Calculated properties

1. transition state for the oxidative addition reaction Mo(CH2CHCHCH2)2 + CH3CH2I → Mo(CH2CHCHCH2)2(C2H5)I in the gas phase, S = 0 pathway: ωB97X-D3(BJ) d(C–I) of the breaking bond 2.13 angstrom, MBO of the breaking C–I bond 0.98, length of the developing molybdenum–carbon bond 2.97 angstrom, forming-bond Mo-C Mayer BO 0.10, length of the developing molybdenum–iodine bond 2.73 angstrom, forming-bond Mo-I Mayer BO 0.55